Computed values

| Formula | Space group | System | Method | Remark | Result |
|---|---|---|---|---|---|
| InGaZnO4 | P2/m | vacancy of Zn next to interstitial H, Ga and Zn ordered in rows, charge 0, spin 1/2, about C1 symmetry, nucleus: O with 2 Ga at 1.86 to 2.11 Å and 2 Zn at 2.03 Å, 2.69 Å from the atom with the most spin | r2SCAN on HSE06 geometries | this charge is never the stable one; in a test radical the isotropic part was over 25% off the all-electron value | isotropic hyperfine interaction with the oxygen-17 nucleus -2.61 MHz; ¹⁷O anisotropic hfi parameter (A∥ − a)/2 -7.67 MHz |
| bixbyite In2O3 | Ia-3 | N on O's site next to N on O's site, charge +1, spin 1/2, about C2 symmetry, nucleus: O with 4 In at 2.16 to 2.22 Å, 3.44 Å from the atom with the most spin, mean of 2 alike | r2SCAN on HSE06 geometries | in a test radical the isotropic part was over 25% off the all-electron value | isotropic hyperfine interaction with the oxygen-17 nucleus 2.40 MHz; ¹⁷O anisotropic hfi parameter (A∥ − a)/2 0.56 MHz |
| periclase (magnesium oxide) | - | hydrogen–hydrogen complex (H_i–H_i), charge +1, spin 1/2, about D2h symmetry, nucleus: O with 1 H at 1.11 Å and 4 Mg at 2.02 to 2.14 Å, with the most spin, mean of 2 alike | r2SCAN on HSE06 geometries | this charge is never the stable one; in a test radical the isotropic part was over 25% off the all-electron value | isotropic hyperfine interaction with the oxygen-17 nucleus -199 MHz; ¹⁷O anisotropic hfi parameter (A∥ − a)/2 -38.8 MHz |
| monoclinic hafnium oxide | - | carbon interstitial (C_i), charge +1, spin 1/2, about C1 symmetry, nucleus: O with 1 C at 1.42 Å and 3 Hf at 2.17 to 2.38 Å, 1.42 Å from the atom with the most spin | DD-PBE0 on HSE06 geometries | - | isotropic hyperfine interaction with the oxygen-17 nucleus -17.3 MHz; ¹⁷O anisotropic hfi parameter (A∥ − a)/2 -15.4 MHz; oxygen-17 quadrupole coupling constant (QCC) -6.96 MHz; Voronoi spin population of the atom 0.092 electrons |
| zircon-type hafnium silicate | - | silicon vacancy (V_Si), charge +1, spin 3/2, about Cs symmetry, nucleus: O with 1 O at 1.31 Å and 2 Hf at 2.15 to 2.79 Å, 5.59 Å from the atom with the most spin | r2SCAN on HSE06 geometries | this charge is never the stable one; a lower, rearranged state exists; the state is in doubt; the ground state is unsure; in a test radical the isotropic part was over 25% off the all-electron value | isotropic hyperfine interaction with the oxygen-17 nucleus -20.9 MHz; ¹⁷O anisotropic hfi parameter (A∥ − a)/2 -27.4 MHz |
| rutile tin dioxide | P42/mnm, tetragonal | silicon substituting for tin (Si_Sn), charge +1, spin 1/2, about C2v symmetry, nucleus: O with 1 Si at 1.82 Å and 2 Sn at 2.12 to 2.14 Å, 2.64 Å from the atom with the most spin, mean of 4 alike | HSE06 | - | isotropic hyperfine interaction with the oxygen-17 nucleus -2.71 MHz; ¹⁷O anisotropic hfi parameter (A∥ − a)/2 -4.84 MHz; oxygen-17 quadrupole coupling constant (QCC) 6.17 MHz; EFG asymmetry parameter η 0.47; Voronoi spin population of the atom 0.025 electrons; s-projected spin magnetization within the atom's PAW sphere 0.001 electrons |
| disilicon dinitride oxide | Cmc21, orthorhombic | oxygen divacancy (V_O–V_O), charge +1, spin 1/2, about Cs symmetry, nucleus: O with 2 Si at 1.63 to 1.64 Å, 3.61 Å from the atom with the most spin, mean of 2 alike | DD-PBE0 on HSE06 geometries | this charge is never the stable one | isotropic hyperfine interaction with the oxygen-17 nucleus -3.22 MHz; ¹⁷O anisotropic hfi parameter (A∥ − a)/2 -0.35 MHz; oxygen-17 quadrupole coupling constant (QCC) -5.64 MHz; Voronoi spin population of the atom 0.002 electrons |
| wurtzite zinc oxide | P63mc, hexagonal | zinc vacancy (V_Zn), charge -1, spin 1/2, about Cs symmetry, nucleus: O with 4 Zn at 1.96 to 1.99 Å, 3.01 Å from the atom with the most spin, mean of 2 alike | PBEsol on HSE06 geometries | - | isotropic hyperfine interaction with the oxygen-17 nucleus -0.86 MHz; ¹⁷O anisotropic hfi parameter (A∥ − a)/2 -6.19 MHz; oxygen-17 quadrupole coupling constant (QCC) -0.52 MHz; Voronoi spin population of the atom 0.036 electrons |
| α-quartz SiO2 | P3221 | C on O's site, charge +1, spin 1/2, about C1 symmetry, nucleus: O with 1 C at 1.38 Å and 1 Si at 1.67 Å, 1.38 Å from the atom with the most spin | r2SCAN on HSE06 geometries | this charge is never the stable one; in a test radical the isotropic part was over 25% off the all-electron value | isotropic hyperfine interaction with the oxygen-17 nucleus -31.1 MHz; ¹⁷O anisotropic hfi parameter (A∥ − a)/2 -25.1 MHz |
| diamond cubic silicon | Fd-3m, cubic | oxygen–zinc complex (O_i–Zn_Si), charge -1, spin 1/2, about Cs symmetry, nucleus: O with 2 Si at 1.63 Å, part of the defect, 1.63 Å from the atom with the most spin | HSE06 | - | isotropic hyperfine interaction with the oxygen-17 nucleus -36.0 MHz; ¹⁷O anisotropic hfi parameter (A∥ − a)/2 -6.40 MHz; oxygen-17 quadrupole coupling constant (QCC) -5.32 MHz; EFG asymmetry parameter η 0.32; Voronoi spin population of the atom 0.046 electrons; s-projected spin magnetization within the atom's PAW sphere 0.004 electrons |
| α-alumina | R-3c, rhombohedral | zirconium substituting for aluminum (Zr_Al), charge 0, spin 1/2, about C1 symmetry, nucleus: O with 3 Al at 1.83 to 1.99 Å and 1 Zr at 2.19 Å, 2.19 Å from the atom with the most spin | r2SCAN on HSE06 geometries | in a test radical the isotropic part was over 25% off the all-electron value | isotropic hyperfine interaction with the oxygen-17 nucleus -10.9 MHz; ¹⁷O anisotropic hfi parameter (A∥ − a)/2 -3.29 MHz |
| ordered Hf0.5Zr0.5O2 | Pc, monoclinic | oxygen vacancy (V_O), polar orthorhombic phase, Hf and Zr in alternate (001) planes, charge -1, spin 1/2, on the O site with 2 Hf and 2 Zr at a mean 2.19 Å, about C1 symmetry, nucleus: O with 2 Hf at 2.11 to 2.23 Å and 2 Zr at 2.15 to 2.25 Å, 2.15 Å from the atom with the most spin | DD-PBE0 on HSE06 geometries | - | isotropic hyperfine interaction with the oxygen-17 nucleus -3.67 MHz; ¹⁷O anisotropic hfi parameter (A∥ − a)/2 -2.32 MHz; oxygen-17 quadrupole coupling constant (QCC) -1.45 MHz; Voronoi spin population of the atom 0.034 electrons |
| monoclinic zirconia | P21/c, monoclinic | titanium substituting for zirconium (Ti_Zr), charge +1, spin 1/2, about C1 symmetry, nucleus: O with 1 Ti at 2.07 Å and 2 Zr at 2.26 to 2.30 Å, with the most spin | DD-PBE0 on HSE06 geometries | a lower, rearranged state exists | isotropic hyperfine interaction with the oxygen-17 nucleus -43.8 MHz; ¹⁷O anisotropic hfi parameter (A∥ − a)/2 -121 MHz; oxygen-17 quadrupole coupling constant (QCC) -13.7 MHz; Voronoi spin population of the atom 0.820 electrons |
| 4H-silicon carbide | P63mc, hexagonal | oxygen–arsenic complex (O_C–As_Si), 4H polytype, charge +2, spin 1/2, on the hexagonal site of C and the quasi-cubic site of Si, about Cs symmetry, nucleus: O with 3 Si at 1.84 to 1.85 Å, part of the defect, 2.56 Å from the atom with the most spin | HSE06 | - | isotropic hyperfine interaction with the oxygen-17 nucleus -108 MHz; ¹⁷O anisotropic hfi parameter (A∥ − a)/2 -14.1 MHz; oxygen-17 quadrupole coupling constant (QCC) 6.04 MHz; EFG asymmetry parameter η 0.06; Voronoi spin population of the atom 0.110 electrons; s-projected spin magnetization within the atom's PAW sphere 0.012 electrons |
| rutile titanium dioxide | - | iron substituting for titanium (Fe_Ti), charge 0, spin 2, about D2h symmetry, nucleus: O with 2 Ti at 1.88 to 1.89 Å and 1 Fe at 2.05 Å, 2.05 Å from the atom with the most spin, mean of 2 alike | PBEsol on HSE06 geometries | - | isotropic hyperfine interaction with the oxygen-17 nucleus -15.7 MHz; ¹⁷O anisotropic hfi parameter (A∥ − a)/2 -2.10 MHz; oxygen-17 quadrupole coupling constant (QCC) -2.36 MHz; Voronoi spin population of the atom 0.075 electrons |